Simulation summary

DD-PBE0 predicts that substitutional Cl at the O site in amorphous InGaZnO₄ quenched at 270 K/ps (site: O, original coordination: 2 Ga (1.82, 1.84 Å) + 1 In (2.31 Å), Fermi level: CBM, reference states: ½Cl₂ and ½O₂) (remark: a learned potential made the glass; not checked against measurements; one site in one model; may include the glass's own relaxation) has a formation energy (charge +1) of 2.99 eV.
r2SCAN on r2SCAN+rVV10 geometries predicts that a Cl atom (bonded to Si, and to Ir of the surface) of intact adsorbed SiCl4 on Ir(111)-(2×2) with 0.25 ML of O in fcc sites (coverage = 0.98/nm2) (remark: at best metastable, as a reacted form is lower) has a Bader charge of Cl (ground state) of -0.68 e, a Bader charge of Cl (with the core hole, counting its charge) of -0.07 e and an adsorbate's gain of Bader electrons with the core hole (which overstates the charge transfer) of 0.36.
r2SCAN ΔSCF on r2SCAN+rVV10 geometries gives a Cl atom (bonded to H, and to Ru of the surface) of intact adsorbed HCl on bare (110) face of RuAl (coverage = 1.00/nm2) (remark: its lab check passed, but had no case like this; at best metastable, as a reacted form is lower) a core-level Cl 2p3/2 binding energy (from the Fermi level, calibrated to one measured line) of 200.71 eV.
rev-vdW-DF2 gives an ordered monolayer of the phosphonic acid C11H25O3P (R-PO(OH)2 → RPO3H* + H*, R = undecyl, H* on a surface anion) on bare monoclinic ZrO2(-111) (2.25 molecules per nm², 1 per cell) (remark: this kind of calculation missed its lab check; such changes were mostly too negative; protons moved, so the layer isn't quite the equation's product) a change in work function on coating (the step in the vacuum level, with no band bending) of -1.08 eV.
PBEsol on r2SCAN geometries predicts that the mean line of the regular Hf atoms 3 to 5.5 Å from the metal in the monoclinic HfO2(010) in a stack of HfO₂ (monoclinic, (010) orientation) between TiN(001) electrode layers (remark: one small model of the interface; the stack has a lower, rebuilt form; the frozen core made Hf's shifts 21% too large in test molecules) has a standard deviation over atoms of the initial-state Hf 4f shift of 0.33 eV.
DD-RSH-CAM predicts that K in an interstitial position (Kᵢ) in Zn₂SnO₄ in P4₁22 has a distance from the K atom to its nearest neighbour, O (charge +1) of 2.23 Å.
rev-vdW-DF2 gives the IrSi(011) slab with one Br atom substituted at the Ir site 0.6 Å below its Si-terminated surface (indexed with b < a < c, Br off-site after relaxation) (remark: metastable, as the impurity lies lower away from the site) a height of Br above the clean surface's top atoms of 1.27 Å, a displacement of Br from the lattice site of 2.21 Å, a distance from Br to the nearest Si of 2.63 Å, a distance from Br to the nearest Ir of 2.66 Å, a Bader charge of Br of -0.39 e and a largest displacement of a host atom of 0.32 Å.
r2SCAN+rVV10 predicts that the reaction C2H4(g) → C2H4* (addition to dangling bonds; one C atom bonds to each site) at the two atoms of the upper terrace's last dimer (bare Si and bare Si) on clean Si(001)-2x1, rebonded SB-stepped (A = 4.73 nm² per surface cell) (remark: this method missed its lab check on barriers; no saddle was found; the barrier from the intact adsorbed state is unknown; the steps were kept buckled, though a level form with spins is lower in some methods) has an activation barrier (from the start of the path) of 0.00 eV.
r2SCAN ΔSCF predicts that an O atom (of a hydroxyl; neighbours Zn at 1.93 Å (which has 4 O), In at 2.13 Å (6 O), In at 2.29 Å (5 O); H at 1.044 Å; 1.04 Å from the defect) at interstitial H (charge -1; as a hydroxyl; nearest metals Zn at 2.3 Å, Ga at 2.4 Å, Ga at 2.4 Å, In at 2.8 Å and In at 2.9 Å) in amorphous multicomponent oxide with In, Ga and Zn cations in a mole ratio of 2:2:1 (remark: a learned potential made the glass; it may ionize in a larger cell; metals trap two of the electrons, and in HSE06 such forms are almost never as stable as charge +1; without the cell's charged background, about 0.2 eV higher per unit of positive charge) has a core-level O 1s binding-energy shift (relative to its element's mean in the defect-free film) of 0.08 eV.
r2SCAN+rVV10 gives an Al_Hf + V_O complex at the (010)-plane 180° domain wall in Pca2₁ orthorhombic HfO₂ (with the tetragonal pattern reversed and the polar layers in register, which is locally Pbca, charge +1, defect at (0, 0, 0) and (0.25, -0.25, -0.25) of the non-polar parent's cell, 3-fold O site, one defect per 53 Å² of wall, wall moving with oxygen staying in its cation tetrahedron) (remark: not checked against measurements) a barrier for the same area of wall without the defect of 2.124 eV.
PBE0-D3(BJ) predicts that the gas-phase reaction Zn(OEt)2 + H2O → Zn(OH)(OEt) + EtOH (remark: not checked against measurements) has a reaction enthalpy at 298 K of -1.5 kJ/mol and a reaction entropy at 298 K and 1 bar of 29 J/(mol K).
rev-vdW-DF2 gives BN adsorbed on Al-terminated Al3Ta(110) a net Bader charge on the adsorbate of -1.89 e, a work function change on adsorption (one adsorbate per 1.4 nm²) of 0.17 eV and a highest harmonic wavenumber of the adsorbate of 1355 cm-1.
r2SCAN+rVV10 + harmonic transition-state theory on rescaled rev-vdW-DF2 geometries and vibrations predicts that outward diffusion of N at the Ni/Si-terminated NiSi(111) surface (axes b < a < c, the most weakly bound atom of an adsorbed layer of 10.4 N atoms/nm² (8 per cell), with the others left on the surface, from its most stable site 2.15 to 4.3 Å deep to that up to 2.15 Å deep) (remark: not checked against measurements; a whole plane shifted sideways, so it may depend on the slab's size) has a log10 of the rate constant in s⁻¹ (200 °C) of 3.9, a log10 of the rate constant in s⁻¹ (300 °C) of 5.5 and a log10 of the rate constant in s⁻¹ (400 °C) of 6.6.
DD-r2SCAN predicts that H in an interstitial position (Hᵢ) in beta-Ga₂O₃ (ground-state configuration in each charge state) (remark: not checked against measurements) has a relaxation volume (charge +1, Fermi level at the valence band top) of 2.7 Å³, a relaxation volume (charge +1, Fermi level at the conduction band bottom) of 9.9 Å³, a slope of the formation energy with tensile biaxial strain in the (001) plane (charge +1, Fermi level at the valence band top) of -26 meV/% and a slope of the formation energy with tensile strain under uniaxial stress along [100] (charge +1, Fermi level at the valence band top) of -14 meV/%.
HSE06 + Boltzmann transport with a constant mean free path gives BaNiSn₃ in I4mm (after r2SCAN structural relaxation) (remark: the same calculation in r2SCAN missed its lab check) an apparent carrier density from the size of the mean Hall coefficient at 295 K of 5.11 ×10²² cm⁻³ and a Hall mobility at 295 K per nm of mean free path of 0.625 cm²/(V s).
rev-vdW-DF2 predicts that cyclo[CH(SiCl)CHCHCHCH](ads) on CoSi₂(110), Co/Si-terminated has a longest C-C bond length within the adsorbate of 1.56 Å.
scalar-relativistic CCSD(T) gives an isolated system of one neutral cobalt atom and one neutral selenium atom (spin treatment: unrestricted, state: lowest found) (remark: unlike r2SCAN's) a net number of unpaired spins (1 Å apart) of 1.
r2SCAN-D4/SMD//B3LYP-D4 gives H₃O⁺-assisted cleavage of the Si–O bond by HF in water for the SiF₃-OSi(OH)F₂ cluster model of SiO₂ (associative mechanism, 3 additional explicit waters, preformed etchant complex at 1 mol/L) (remark: this method missed its lab check) a Gibbs energy barrier at 25 °C (largest rise from the reactants or any minimum reached first) of 37.1 kJ/mol and a log10 of the Eyring rate per bond in s⁻¹ (25 °C, 1 mol/L of preassociated etchant) of 6.3.
scalar-relativistic LDA gives an isolated system of one neutral helium atom and one neutral osmium atom (lowest electronic state found, relative to the separated-atom limit) (remark: not checked against measurements; lacks spin-orbit coupling, which matters here) an interaction energy (0.6 Å apart) of 139.6 eV, an interaction energy (0.7 Å apart) of 80.30 eV, an interaction energy (0.8 Å apart) of 47.16 eV, an interaction energy (0.9 Å apart) of 27.72 eV, an interaction energy (1 Å apart) of 16.05 eV and an interaction energy (1.1 Å apart) of 9.064 eV.
r2SCAN on HSE06 geometries predicts that interstitial Fe in alpha-Al2O3 in R-3c (charge +3, spin 1/2, about Ci symmetry, nucleus: Fe with 6 O at 1.88 to 1.89 Å and 2 Al at 2.27 Å, part of the defect and with the most spin) has a net spin on the atom (in its Voronoi cell) of 0.932 electrons.
r2SCAN + Landauer transport predicts that the (11-26)[1-100] symmetrical tilt boundary in hexagonal close-packed rhenium (remark: this method missed its lab check; may not be converged) has a specific resistance of 0.840 fΩ m², a mean electron reflection probability of 54.2 % and a Landauer conductance per area of 0.6446 ×10¹⁵ S/m².
transition-state theory on HSE06-D3(BJ)//r2SCAN+rVV10 gives the reaction MoCl5 → MoCl4* + Cl* at a full inhibitor layer of aniline (bound by aniline → C6H6N* + H*; 1.4 per nm²) on dried non-crystalline SiO₂ featuring exposed, strained Si sites and free OH groups at an areal density of 1.4 nm⁻² (10 Pa gas pressure, 1.45 nm² cell) (remark: not checked against measurements; its electronic state is in doubt; one patch of a glass that a learned potential made; the slab has a lower form; with estimated vibrations) a Arrhenius activation energy of the reaction from the adsorbed state (400 °C) of 1.58 eV, a log10 of the rate constant of the reaction from the adsorbed state in s⁻¹ (400 °C) of 1.4, a log10 of the reverse rate constant in s⁻¹ (400 °C) of 1.8 and a log10 of the forward rate per site in s⁻¹, ignoring the reverse reaction (400 °C) of -4.8.
DFT (PBEsol) predicts that the band of the symmetric C-H stretch of CH3 bonded to C (3 modes per cell) at the reacting site after the step Hf(NEtMe)4 → Hf(NEtMe)3* + NEtMe* on clean β-Si₃N₄(0001) slab (in-plane cell area of 1.5 nm²) (remark: not checked against measurements; the product may have lower forms; rough, from few k-points) has an infrared intensity (per cell, summed over both in-plane directions) of 51 km/mol.
one-shot HSE06 on r2SCAN+rVV10 orbitals and geometries predicts that a free-standing (011) film of 6 cation layers cut from polar orthorhombic (Pca21) Hf0.5Zr0.5O2 (polar axis c, Hf and Zr in alternate planes, with 3 H2O taken up on each face and 1 × (H⁺ taken off on the positive face and H⁺ added on the negative face) per 37 Å² cell) (remark: this method missed its lab check; some molecules are loosely bound and turn easily; sensitive to the arrangement of H; the k-mesh can miss a band edge) has an ionisation energy (from the bulk band edge, polarization's positive face) of 7.19 eV and an ionisation energy (from the bulk band edge, polarization's negative face) of 7.49 eV.